With PBEsol, we obtain for an Y dopant on a Sr site in SrPd₂As₂ [#139] (1 in every 5 substituted) an energy of substitution of -0.11 eV.

With LDA, we obtain for a (110) slab of CoTi [#221] (thickness t = 8.3 Å) (remark: doubtful) a specific surface energy of 2.09 J/m2.

With r2SCAN, we obtain for La₂ScAlO₆ [#148] a formation enthalpy of -3.71 eV atom⁻¹.

Calculations on a neutral vacant Sb site in Al₂AsSb [#156] (cell size N_atoms = 36) with PBEsol yield a calculated largest energy gap near the Fermi level of 0.237 eV and a calculated E_LUMO − E_HOMO of 0.000 eV.

Calculations on neutral C on the Si site (site 1 of 3) in TaSi₃C₄ [#156] (cell size N_atoms = 32) with GFN1-xTB (tight binding) yield a D(E) averaged from about 0.4 eV below to about 0.4 eV above E_F of 0.326 states/eV per atom.

Calculations on a Li dopant on a Mg site (13-fold site) in MgAl [#10] (dopant: Li, 16.7%) with PBEsol yield a D(E) averaged from about 0.4 eV below to about 0.4 eV above E_F of 0.403 states/eV per atom.

With PBEsol, we obtain for a neutral Te interstitial in Pb4SnS4Te [Cm] (30-atom cell, from the pure elements) a defect formation energy of 2.42 eV.

In the lab, SrF2 (Fm-3m) shows an ionisation energy of 10.96 eV (printed as work function, counted from valence band top). Calculations on a (311) slab of strontiofluorite (strontium fluoride) (thickness t = 10.6 Å) with r2SCAN yield a VBM depth below vacuum of 7.23 eV.